First-principles data

the reaction CH3CC* + O* → CH2CC* + OH* on W(110) by RPBE//rev-vdW-DF2 => barrier height from the separately adsorbed reactants 1.86 eV
Zn/Ti co-substituted wurtzite GaN with cation-site fractions of 16.7% Zn and 16.7% Ti, (0001)-oriented film at 0% biaxial strain, single Ga32Zn8Ti8N48 special quasirandom structure by r2SCAN+rVV10 (remark: this method missed its lab check) => ε∞,⊥ 6.17, ion-clamped dielectric constant parallel to c 6.41
Cl-covered Si0.5Ge0.5(001)-2×1, strained to the lattice of Si (−2.0%), reaction SiCl2(g) + Cl* → SiCl3* (insertion in a surface bond) at a surface Si atom, 2.36 nm² cell by ωB97M-V//r2SCAN+rVV10 with a CCSD(T) cluster correction (remark: not checked against measurements; one random arrangement of the alloy) => barrier height referenced to the adsorbed state 0.55 eV, ETS relative to separated reactants 0.23 eV, reverse barrier height Eb,rev 1.89 eV, overall activation energy, largest rise from any state to a later one 0.55 eV
the reaction cyclo[CH(O)CH2CH2CHCHCH2CH2CH]* → cyclo[CCH2CH2CH(O)CHCH2CH2CH]* + H* on Rh(111) by r2SCAN+rVV10//rev-vdW-DF2 (remark: the same calculation in rev-vdW-DF2 missed its lab check; the slab's lower magnetic state isn't used) => intrinsic activation energy of the surface step, from the adsorbed reactant 0.29 eV
Ir adatom on Ru(2 ML)/Ir(111), pseudomorphic by r2SCAN+rVV10 (remark: the added element's arrangement is assumed) => shortest distance to an Ru atom at the transition state of the lowest-barrier hop 2.36 Å, transition-state height above the clean surface's topmost atom, for the lowest-barrier hop 1.81 Å, q_Bader(TS), lowest-barrier hop -0.38 e, magnitude of the adatom's Hirshfeld spin moment at the transition state of the lowest-barrier hop 0.62 μB
Si (silicon), (C_i + O_i) complex, charge +1, spin 1/2, about Cs symmetry, nucleus: O with 3 Si at 1.77 to 1.84 Å, part of the defect, 2.53 Å from the atom with the most spin by DD-PBE0 on HSE06 geometries (remark: sensitive to the k-mesh) => ¹⁷O isotropic hyperfine coupling constant 2.27 MHz, oxygen-17 anisotropic hyperfine constant b, defined by A∥ = a + 2b 0.30 MHz, eQV_zz/h at the ¹⁷O nucleus 5.91 MHz, Voronoi spin population of the atom 0.000 electrons
gaseous In(vinyl)3 by PBE0-D3(BJ) => molecular dipole 0.00 D, orbital energy of the HOMO -7.31 eV, computed HOMO/LUMO gap, ΔEH-L 5.69 eV, ZPE 326.1 kJ/mol, S°(298 K) 418 J/(mol K), harmonic vibrational frequency of the most intense IR band 1002 cm⁻¹
amorphous In-Ga-Zn-O (In:Ga:Zn = 3:2:1), O atom (bonded to 1 In and 2 Ga; 3.56 Å from the defect) at an O vacancy holding one H (charge -1; as H on metal; the missing O was bonded to 2 In and 1 Zn; nearest metals In at 2.0 Å, Zn at 2.3 Å, In at 2.5 Å, Ga at 2.8 Å and Ga at 3.4 Å) by LAK on r2SCAN geometries (remark: such values missed their lab check; a learned potential made the glass; it may ionize in a larger cell; metals trap two of the electrons, and in HSE06 such forms are almost never as stable as charge +1) => ¹⁷O C_Q 5.12 MHz
a shorted capacitor of wurtzite AlN (0001) between N-ended HfN(111) electrodes, 8 cation planes thick, rock-salt HfN strained to fit the film, abrupt single-domain model by TASK on r2SCAN+rVV10 geometries (remark: the same calculation in HSE06 missed its lab check) => EC − EF at the interface that the polarisation points away from 1.62 eV, electron Schottky barrier height with polarization pointing toward the interface 3.39 eV, hole injection barrier at the electrode from which the polarization points away 4.43 eV, hole SBH at the interface on the head side of the polarization vector 2.66 eV
the gas-phase reaction Ru(acac)2(CO) + SiH3OH → RuH(OSiH3)(acac)2(CO), second reactant: a molecular model of a lone silanol, in its smallest model; surface modeled: silica; acac: acetylacetonate by ωB97X-D3(BJ) => Hirshfeld charge of Ru in the first reactant 0.49 e, reacting H-O bond distance in reactant 2 0.96 Å, Mayer bond order of the second reactant's reacting hydrogen–oxygen bond 0.94
homogeneous gas reaction in which NbBr5 and Zn(C2H5)2 swap ligands to yield Nb(C2H5)Br4 and Zn(C2H5)Br by CCSD(T)//ωB97X-D3(BJ) (remark: not checked against measurements) => ΔHr(T = 298 K) -67.4 kJ/mol
Sb + Au system (two neutral atoms in free space), lowest state found, classical two-body scattering using the repulsive portion of V(R), COM collision energy by scalar-relativistic MP2 (remark: not checked against measurements) => momentum-transfer cross section at 100 eV 5.76 Å², momentum-transfer cross section at 300 eV 3.86 Å²